Compound  Space group  Method  Remark  Harmonic mean of the directional hole effective masses [m₀]  experimental value
TiO2 (titanium oxide)  P6_222, No. 180  revTPSS  doubtful  1.716  TiO2 (anatase, I41/amd): hole mass 0.8 m_e